DFT results

Q: What does DFT (PBEsol) give for Ru3PdAl4 (Pmmm)?
A: The formation energy from the elements is -0.76 eV atom⁻¹.

Task: estimate the DFT (PBEsol) result for Zr3Si4C7 (R3m).
Answer: formation energy from the elements -0.03 eV atom⁻¹

Task: estimate the hybrid DFT (HSE06) result for BaLaPd2 (P4/mmm) (remark: doubtful: it includes the strain energy of another functional's geometry).
Answer: formation energy from the elements -0.79 eV atom⁻¹

Q: What does DFT (PBEsol) give for TiIrCu (I4mm)?
A: The formation energy from the elements is -0.48 eV atom⁻¹.

Task: estimate the PET-OMAD-S (machine-learned potential) result for SrLuAuS3 (Cmcm).
Answer: formation energy from the elements -1.50 eV atom⁻¹

Q: What does SevenNet-0 (machine-learned potential) give for Pb5Se4Te (C2/m)?
A: The formation energy from the elements is -0.55 eV atom⁻¹.

Q: What does PET-MAD-S 1.6 (machine-learned potential) give for LaPtAsF (P4/nmm) (remark: doubtful: it relaxed to a cell whose proportions differ from the given one's by over 8%)?
A: The formation energy from the elements is -2.20 eV atom⁻¹.

Task: estimate the hybrid DFT (HSE06) result for Cd2Hg2SeS3 (C2).
Answer: formation energy from the elements -0.52 eV atom⁻¹

Q: What does hybrid DFT (HSE06) give for Cd3Hg3S2Se4 (P3m1)?
A: The formation energy from the elements is -0.53 eV atom⁻¹.

Task: estimate the PET-OMAD-S (machine-learned potential) result for AuPbAs (P3m1).
Answer: formation energy from the elements -0.01 eV atom⁻¹

Task: estimate the DFT (r2SCAN) result for SrNi (P6_3/mmc).
Answer: formation energy from the elements 0.08 eV atom⁻¹

Q: What does SCAN give for Mg2Zn2SSe3 (P3m1)?
A: The formation energy from the elements is -1.12 eV atom⁻¹.

Task: estimate the DFT (PBEsol) result for BaCaZnS3 (Cmcm).
Answer: formation energy from the elements -1.73 eV atom⁻¹

Task: estimate the DFT (r2SCAN) result for GaAlB2P4 (Pm).
Answer: formation energy from the elements -0.26 eV atom⁻¹

Task: estimate the DFT (LDA) result for Ga2Al3P2N3 (R3m) (remark: doubtful: it includes the strain energy of another functional's geometry).
Answer: formation energy from the elements -0.68 eV atom⁻¹

Task: estimate the rSCAN result for K2PbZrTe4 (P2/m) (remark: doubtful: it includes the strain energy of another functional's geometry).
Answer: formation energy from the elements -1.03 eV atom⁻¹